Calculated properties

La on Zr's site next to Sc on Zr's site in monoclinic ZrO2 (P21/c) (charge -1, spin 1/2, about C1 symmetry, nucleus: O with 3 Zr at 2.05 to 2.15 Å, 4.91 Å from the atom with the most spin) was studied in HSE06 (remark: this charge is never the stable one), where its smallest-magnitude principal value of the ¹⁷O hyperfine tensor equals -0.18 MHz, its intermediate-magnitude principal value of the ¹⁷O hyperfine tensor equals -0.29 MHz, its largest-magnitude principal value of the ¹⁷O hyperfine tensor equals -8.31 MHz and its core spin-polarisation contribution to A_iso(¹⁷O) equals 2.11 MHz. Within HSE06, substitutional yttrium on the hafnium site adjacent to substitutional silicon on the hafnium site in m-HfO₂ (charge 0, spin 1/2, about C1 symmetry, nucleus: O with 3 Hf at 2.12 to 2.16 Å and 1 O at 2.13 Å, with the most spin) (remark: a lower, rearranged state exists) is found to have a smallest-magnitude principal value of the ¹⁷O hyperfine tensor of 5.79 MHz, an intermediate-magnitude principal value of the ¹⁷O hyperfine tensor of 6.23 MHz, a largest-magnitude principal value of the ¹⁷O hyperfine tensor of -240 MHz and a core spin-polarisation contribution to A_iso(¹⁷O) of 70.3 MHz. Within HSE06, an oxygen interstitial adjacent to substitutional lanthanum on the aluminum site in alpha-Al₂O₃ (charge +1, spin 1/2, about C1 symmetry, nucleus: O with 1 O at 1.32 Å, 1 Al at 1.78 Å and 1 La at 2.56 Å, part of the defect and with the most spin) is found to have a smallest-magnitude principal value of the ¹⁷O hyperfine tensor of 52.2 MHz, an intermediate-magnitude principal value of the ¹⁷O hyperfine tensor of 53.3 MHz, a largest-magnitude principal value of the ¹⁷O hyperfine tensor of -224 MHz and a core spin-polarisation contribution to A_iso(¹⁷O) of 76.4 MHz.